formula  system  theory  remark  result
amorphous HfO2 film surface with an areal OH density of 6.7/nm²  reaction O-H* + Ru(chd)(CO)3 → O-Ru(CO)3(chd·H)* (Ru(chd)(CO)3 = tricarbonyl(1,3-cyclohexadiene)ruthenium), 1.19 nm² cell, gas at 10 Pa  transition-state theory on rev-vdW-DF2//r²SCAN+rVV10  this method missed its lab check on sticking probabilities; a lower path may exist; one patch of a glass that a learned potential made; with estimated vibrations  log10 of the rate constant from the adsorbed state in s⁻¹ at 250 °C -8.2
wurtzite GaN containing 16.7 at.% yttrium relative to total cations  stress-free, one quasi-random Ga40Y8N48 cell  HSE06 on r²SCAN+rVV10 geometries  this method missed its lab check  calculated bandgap energy (counting any defect levels) 3.16 eV